Simulation summary

When initially bare Nb(110), after adsorbing 13.0 N per nm² (0.92 nm² cell) is calculated with r²SCAN+rVV10 (remark: a rebuilt layer, which a real surface needn't reach; from a provisional projection), the mean ICOHP of the intact Nb–Nb back bonds before modification, for surface Nb bonded to 1 N of the added atoms is -1.85 eV and the mean ICOHP of remaining niobium–niobium back bonds after the modification at surface Nb attached to 1 added N is -1.64 eV. When an In atom (bonded to 5 O; to 6 O without the defect; 3.64 Å from the defect) at interstitial H (charge +1; as a hydroxyl; nearest metals Ga at 2.5 Å, In at 2.7 Å, Zn at 2.8 Å, Ga at 3.1 Å and In at 3.1 Å) in amorphous In-Ga-Zn oxide (In:Ga:Zn = 3:2:1) is calculated with r²SCAN (remark: such values missed their lab check, which had only other elements; a learned potential made the glass; includes a lasting rearrangement of the glass), the ¹¹⁵In NMR quadrupolar coupling parameter C_Q is -333 MHz and the asymmetry parameter of the nuclear quadrupole interaction is 0.33. We ran RPBE//r²SCAN+rVV10 on the removal of one surface atom as InI(g) on I/InP(110) with 5.4 I atoms nm⁻² adsorbed on the originally clean surface (1.47 nm² cell) (remark: not checked against measurements; a rebuilt layer, which a real surface needn't reach; an upper bound) and found that its energy of removal at the most favourable site found, using surface ligands where any are needed is 1.27 eV. We ran r²SCAN on α-Ga2O3 (R-3c) doped with Si on 1.56% of the Ga sites (6.5×10²⁰ cm⁻³) (periodic array of neutral dopants, at the undoped r2SCAN lattice, no spin-orbit coupling) (remark: not checked against measurements) and found that its root-mean-square matrix element for electron scattering by dopants, multiplied by the cell volume, at wavevector transfer 0.59 Å⁻¹ and 1.04 eV from the band edge is 12 eV Å³. We ran GGA-PBEsol on Mn substituting for Si at the coincidence interface of tetragonal MoSi2(110) with Si-terminated 3C-SiC(111) (one solute atom per 0.71 nm², matched at 4:9 surface cells, rotated by 0.1°, SiC strained by -2% and -2.3%) (remark: not checked against measurements; an idealized interface, with no sites tried inside the SiC) and found that its impurity segregation energy at the most favourable site with respect to a substitutional lattice site in bulk MoSi2 (negative = exothermic) is -1.22 eV. When the reaction O-InMe2* + H2Se → O-InMe(SeH)* + CH4 (co-reactant's ligand exchange; following O-H* + InMe3 → O-InMe2* + CH4; the grafted In is bonded to one O and one OH of the surface) on α-cristobalite SiO2(101) with a single-silanol surface concentration of 4.9 × 10¹⁴ cm⁻² (1.63 nm² cell) is calculated with HSE06-D3(BJ)//r²SCAN+rVV10 with a ωB97M-V cluster correction (remark: not checked against measurements), the adsorption energy prior to reaction (negative values indicate binding) is -0.43 eV, the net energy change from isolated reactants to isolated products is -1.44 eV, the relative energy of the adsorbed product state before desorption (separated reactants = 0) is -1.57 eV and the desorption energy E_des of the gaseous product is 0.13 eV. When the gas-phase formation of NbClF4 and SiF(CH3)3 from NbF5 and SiCl(CH3)3 via ligand exchange is calculated with transition-state theory with Eckart tunneling on PW6B95-D3(BJ)//ωB97X-D3(BJ) (remark: not checked against measurements), the log10 rate constant (cm3 molecule-1 s-1, 100 °C, high-P limit) is -20.5, the log10 rate constant (cm3 molecule-1 s-1, 200 °C, high-P limit) is -19.2, the log10 rate constant (cm3 molecule-1 s-1, 300 °C, high-P limit) is -18.4 and the log10 rate constant (cm3 molecule-1 s-1, 400 °C, high-P limit) is -17.8. When the reaction Ni(cyclo[C(CHCH3)CHCHCHCH])(EtCp)* → Ni(EtCp)* + cyclo[C(CHCH3)CHCHCHCH]* on Al-terminated NiAl(100) is calculated with RPBE//rev-vdW-DF2 (remark: a bond is so stretched that an adsorbate may be little more than its pieces), the forward barrier E_a,fwd, referenced to the adsorbed reactant is 0.64 eV. We ran rev-vdW-DF2 on ring fragment cyclo[C(CH2CH3)(SiCl2)CHCHCHCH] on Ni/Si-terminated NiSi(010), axes b < a < c and found that its adsorbate net charge from Bader charge analysis is -1.24 e, its ΔΦ_ads at an area of 1.73 nm² per adsorbate is -0.33 eV and its highest harmonic wavenumber of the adsorbate is 3078 cm⁻¹. We ran optB88-vdW//rev-vdW-DF2 on the reaction cyclo[C(CH2)CCHCHCH]* → cyclo[CCCHCHCH]* + CH2* on Si-terminated ZrSi2(021) (axes c < a < b) (remark: not checked against measurements) and found that its reaction energy with each species adsorbed separately is 0.17 eV. We ran PBEsol on rescaled r²SCAN geometries on cleavage on the (011) plane of TiSi2 (space group Cmcm) (C49 structure, axes a < c < b, a corrugated cut whose sides interlock by 0.40 Å, with Si outermost on both sides) (remark: not checked against measurements; this cut was chosen for its relaxed work, and a flat one may break fewer bonds) and found that its sum of the unrelaxed surface energies of the two cleavage faces (γ_1 + γ_2) is 4.01 J/m^2 and its rigid-block cohesive strength estimated at the separation of maximum traction in r2SCAN is 34.2 GPa. We ran HSE06 on r²SCAN+rVV10 geometries on orthorhombic Pca2_1 HfO2 with La and Y on 3.12% and 3.12% of the cation sites and compensating V_O on 1.56% of the O sites (stress-free, one quasi-random Hf30LaYO63 cell, uniform polarization reversal with the polar and spacer layers swapping roles) (remark: another path to the same state is lower) and found that its theoretical bandgap energy (at the transition state) is 5.1 eV. We ran transition-state theory with Eckart tunneling on ωB97M-V//ωB97X-D3(BJ) on the gas-phase formation of HfBrF3 and BBr2F from HfF4 and BBr3 via ligand exchange (remark: not checked against measurements; part of the path wasn't followed, so the barrier may be higher; overstated, as the saddle lies below the reactants) and found that its log10 of the per-collision reaction probability at 100 °C in the high-pressure limit is -3.0, its log10 of the per-collision reaction probability at 200 °C in the high-pressure limit is -3.3, its log10 of the per-collision reaction probability at 300 °C in the high-pressure limit is -3.6 and its log10 of the per-collision reaction probability at 400 °C in the high-pressure limit is -3.7. We ran r²SCAN on a Zn atom (bonded to 4 O; 3.14 Å from the defect) at an O vacancy holding two H (charge +2; as one H on metal and a hydroxyl; the missing O was bonded to 4 Zn; nearest metals Zn at 1.9 Å, Zn at 2.0 Å, Zn at 2.2 Å, Zn at 2.4 Å and Zn at 2.7 Å) in amorphous In-Zn oxide (In:Zn = 1:5) (remark: not checked against measurements; a learned potential made the glass; without the cell's charged background, about 0.2 eV higher per unit of positive charge; with the core hole its sign may differ) and found that its ΔE_B(Zn 1s, initial state) with respect to the pristine-film Zn average is 0.00 eV and its initial-state ΔBE(Zn 1s) vs. the same atom without the defect is -0.08 eV. We ran PBE0-D3(BJ)/SMD//B3LYP-D4 on Si-Si bond cleavage by aqueous HF in the SiF3-Si(SiH3)2GeH3 cluster model of SiGe (3 further explicit waters, etchant at 1 mol/L, associative path) (remark: this method missed its lab check; the change with temperature is unreliable; B3LYP-D4 and ωB97M-V disagree, so the saddle may be misplaced) and found that its decadic logarithm of the Eyring–Polanyi rate per bond in s⁻¹ at 80 °C with etchant at 1 mol dm⁻³ is -3.2. We ran PBE0-D3(BJ)/SMD//B3LYP-D4 on Ge–Si bond oxidation by aqueous H2O2/HF in the GeH(OH)2-SiH3 cluster model of SiGe (3 further explicit waters, etchant at 1 mol/L, its parts already together, multistep oxidation) (remark: this method missed its lab check; B3LYP-D4 and ωB97M-V disagree, so the saddle may be misplaced; ωB97M-V's barriers for Ge and SiGe are far above those from measured etch rates) and found that its Gibbs energy of activation at 25 °C taken as the largest increase from the reactants or any preceding minimum is 67.6 kJ mol⁻¹ and its log10(k_Eyring/s⁻¹) per bond at 25 °C with 1 mol/L pre-associated etchant is 1.0.